We ran RPBE//rev-vdW-DF2 on the reaction Al(C2H5)(Cp)* → Al(Cp)* + C2H5* on Al-terminated Ni2Al3(10-11) (remark: this method puts whole depositions too far uphill; an adsorbate's ring lies on the surface, and has nearly left its metal) and found that its ΔE of reaction with adsorbates at infinite separation is -0.62 eV. We ran RPBE on r²SCAN+rVV10 geometries on a zero-bias (short-circuit) capacitor with Ru(0001) contacts on both sides of a P21/c HfO2(001) layer (8 cation planes thick, clamped to the polar phase's lattice, twofold axis a along the polar phase's long axis, hcp Ru strained to fit the film, abrupt single-domain model) (remark: not checked against measurements; the electrode is strained by up to 6.4%) and found that its energy relative to the same capacitor with the film in the polar phase is -83 meV per formula unit and its energy relative to the polar capacitor attributable to the two interfaces plus the field is -0.06 J/m^2. When the reaction Ru(cymene)(chd)* → Ru(cymene)* + chd* on Ru(10-11) (chd: 1,3-cyclohexadiene, cymene: p-cymene) is calculated with r²SCAN+rVV10//rev-vdW-DF2 (remark: this method puts whole depositions too far uphill), the ΔE of reaction with adsorbates at infinite separation is -3.55 eV. When CF2 adsorbed on InP(100)-(2×2), ending in P dimers with one H each (coverage 0.72 per nm², intact) is calculated with HSE06-D3//r²SCAN+rVV10 (remark: not checked against measurements; at best metastable, as a reacted form is lower in r2SCAN+rVV10; a bond of the surface opens), the binding energy to the surface (negative if bound) is -1.47 eV.